Computed values

crystal, symmetry, case, theory, density of states within about 0.2 eV of the Fermi level [states/eV per atom], mean Fermi velocity [10⁵ m/s]
Ir-Cu compound IrCu3, Cmmm, lattice parameters set to CoCu3 values, PBE, 0.616, 4.170